Calculated properties

Calculations on Cu4RhSc5 (P4/mmm) with r²SCAN yield a reflection dip wavelength λ_dip of 460 nm and a reflectivity at the bottom of the spectral dip of 29 %.
Calculations on Fe4ScZr (F-43m) with r²SCAN yield a reflection dip wavelength λ_dip of 410 nm and a reflectivity at the bottom of the spectral dip of 48 %.
Calculations on Ga3La4 (R-3m) with r²SCAN yield a reflection dip wavelength λ_dip of 520 nm and a reflectivity at the bottom of the spectral dip of 55 %.
With r²SCAN, we obtain for B3Mg3Pt4 (I-43d) a reflection dip wavelength λ_dip of 390 nm and a reflectivity at the bottom of the spectral dip of 44 %.